First-principles data

triclinic AgMn(IO3)4 [P-1] by r2SCAN+rVV10 -> antiferromagnetic transition temperature 2.5 K, magnetic transition temperature (MFA) 11 K, asymptotic Curie temperature -9.3 K, magnon energy bandwidth 1.3 meV, maximum magnon velocity 0.89 km/s, slowest spin-wave velocity vsw 0.18 km/s
FeNiSb6 [C2/m] by r2SCAN meta-GGA -> density of states at the Fermi energy 0.003 per eV per atom
triclinic C18H10Cl2O2 [P-1] by r2SCAN+rVV10 -> mean net atomic charge of C from Bader analysis 0.11 e, mean net atomic charge of H from Bader analysis 0.08 e, mean net atomic charge of O from Bader analysis -1.17 e, mean net atomic charge of Cl from Bader analysis -0.24 e
rhombohedral BiFe2ScO6 [R3] by r2SCAN+U -> hull distance 56 meV atom⁻¹, crystal density 6.57 g/cm3, formation energy per atom including spin-orbit coupling -2.074 eV atom⁻¹
CsBiSn2Br8 [P-1] by r2SCAN+rVV10 -> atomic volume 36 A^3/atom
monoclinic Li2Pb3CeSe6 [C2/m] by r2SCAN+rVV10 -> 4p-projected electron count per Se site in the occupied bands 4.7, DOS-weighted average of E − E_VBM over occupied Se 4p states -2.11 eV
LaVGe3 [P63/mmc] by r2SCAN meta-GGA -> shear modulus 67.6 GPa, E 162 GPa, Poisson's coefficient ν 0.20, crystal density 6.86 g/cm3, bulk modulus 88.6 GPa, AU 0.10
tetragonal BaCu4VO(PO4)4 [P4212] by HSE06 hybrid DFT -> calculated band gap 3.4 eV
trigonal Sr6N3I2Cl [P-3m1] by r2SCAN+rVV10 -> shear modulus 31.3 GPa, E 77.9 GPa, Poisson's coefficient ν 0.24, crystal density 4.69 g/cm3, bulk modulus 50.6 GPa, AU 0.21
rhombohedral Ca4Pd2AgAu [R-3m] by r2SCAN meta-GGA -> C11 82.1 GPa, C12 38.5 GPa, C13 36.7 GPa, C33 85.4 GPa, C44 21.4 GPa, C14 -1.4 GPa
Nb6InSb [Pm-3] by r2SCAN meta-GGA -> CIE L* 79, a* (CIELAB colour) 2, b* (CIELAB color) 0.00, C* (CIELAB color) 2
orthorhombic WPd3 [Pmmn] by r2SCAN meta-GGA -> real part of the dielectric constant at a wavelength of 633 nm 7.7, imaginary relative permittivity (2nk) at 633 nm 32
tetragonal MgIn19 [P4/mmm] by r2SCAN meta-GGA -> mean net atomic charge of Mg from Bader analysis 1.41 e, mean net atomic charge of In from Bader analysis -0.07 e
Sr2SiO3Cl2 [I4/m] by r2SCAN meta-GGA -> C11 126 GPa, C12 47.5 GPa, C13 31.9 GPa, C33 96.8 GPa, C44 17.6 GPa, C66 23.7 GPa
MnCoZn4 [C2/m] by r2SCAN meta-GGA -> Vzz(Mn) -5.76 ×10²¹ V/m², ηQ(Mn) 0.15, magnitude of the Mn quadrupole coupling constant 46.0 MHz, highest zero-field quadrupole resonance frequency of the Mn nuclei 13.7 MHz, Vzz(Co) 1.61 ×10²¹ V/m², ηQ(Co) 0.47
cubic Ni5CoS8 [F-43m] by r2SCAN meta-GGA -> E_f -0.5 eV atom⁻¹
tetragonal YPt2Ga2 [P4/nmm] by r2SCAN meta-GGA -> resistivity–mean free path product along the worst axis 38.3 ×10⁻¹⁶ Ω m²
hexagonal Gd5Pb3 [P63/mcm], 155Gd Mössbauer effect by r2SCAN meta-GGA -> mean IS (vs. SmPd3 source) 0.44 mm/s
CsNaFeO3 [Cmcm] by r2SCAN+U shifted to the HSE06 gap -> na(589 nm) 2.14, refractive index along the b axis at 589 nm 2.07, nc(589 nm) 3.10
Mn2NbGa [Fm-3m] by r2SCAN meta-GGA -> σ_abs/V for a small spherical nanoparticle in water at λ = 400–700 nm 13 μm²/μm³, σ_abs/V for a small spherical nanoparticle in water at λ = 700–1350 nm 4.4 μm²/μm³
orthorhombic Nb3Rh4Pd [Pmma] by r2SCAN meta-GGA -> calculated band gap 0.0 eV
hexagonal NdPtSn [P-62m] by r2SCAN meta-GGA -> 5p-projected electron count per Sn site in the occupied bands 2.8, centroid of the occupied Sn 5p PDOS (EF = 0) -3.14 eV
trigonal K3MnRe2O9 [P-3m1] by r2SCAN+U -> ε″ (interband, 0.5 eV) 2.0, ε″ (interband, 0.75 eV) 1.6, ε″ (interband, 1 eV) 3.7, ε″ (interband, 1.25 eV) 2.3, ε″ (interband, 1.5 eV) 1.0, ε″ (interband, 2 eV) 0.45
orthorhombic Zr3Zn2Al3 [Cmcm] by r2SCAN meta-GGA -> C44 67.8 GPa, C55 110 GPa, C66 87.2 GPa